According to r²SCAN, Ag replacing Ni in L12 Ni3Sn in Pm-3m, cubic (1 in every 24 substituted) has a cell length a of 3.711 angstrom, a mean distance between the dopant and its 12 nearest neighbours of 2.684 angstrom and a change in average atomic volume of 1.836 %.

According to PBEsol, Np2NSb in R-3m, rhombohedral has a cell length a of 3.333 angstrom, a cell length c of 23.87 angstrom, a calculated density of 13.23 g/cm³, an average distance from each atom to its closest neighbor of 2.589 angstrom and a shortest interatomic contact of 2.379 angstrom.

According to r²SCAN, YAuCuIn in F-43m has a cell length a of 6.791 angstrom, a calculated density of 9.844 g/cm³, an average distance from each atom to its closest neighbor of 2.941 angstrom and a shortest interatomic contact of 2.941 angstrom.

According to r²SCAN, La2Hf3O9 in I23, cubic has a cell length a of 9.410 angstrom.

According to r²SCAN, As replacing Te (site 2 of 4) in Hg2ZnSTe2 in Cm, monoclinic (with 25% arsenic) has a cell length a of 14.53 angstrom, a b-axis length of 4.273 angstrom, a cell length c of 12.26 angstrom, a mean distance between the dopant and its 4 nearest neighbours of 2.554 angstrom and a change in average atomic volume of -4.662 %.

According to HSE06, Ir replacing Ru in CaRuO4 in I4_1/amd, tetragonal (1 in every 8 substituted) has a cell length a of 7.386 angstrom, a cell length c of 6.543 angstrom, a mean distance between the dopant and its 4 nearest neighbours of 1.785 angstrom and a change in average atomic volume of 0.111 %.

According to r²SCAN, VNi5 in Cmmm, orthorhombic has a cell length a of 3.498 angstrom, a b-axis length of 10.40 angstrom and a cell length c of 3.530 angstrom.

According to r²SCAN, I replacing Te in La2PTe in R-3m, rhombohedral (1 in every 7 substituted) has a cell length a of 4.367 angstrom, a cell length c of 22.48 angstrom, a mean distance between the dopant and its 6 nearest neighbours of 3.376 angstrom and a change in average atomic volume of 0.172 %.